| Formula | Symmetry | Method | Result |
|---|---|---|---|
| rhombohedral ZnAsSe₃ | #148 | r2SCAN+rVV10 | DOS effective mass of electrons mde 0.54 m0; smallest principal value of the conduction-band effective mass tensor 0.24 m0; m*e along the heaviest axis 2.77 m0; splitting between the lowest and next conduction bands at the conduction band minimum 0.46 eV; hole DOS mass 4.04 m0; smallest principal effective mass of holes 0.57 m0 |
| cubic Ti₆CuGe | #200 | linear response in r2SCAN | e-ph coupling parameter λ from the r²SCAN meta-GGA 0.24 |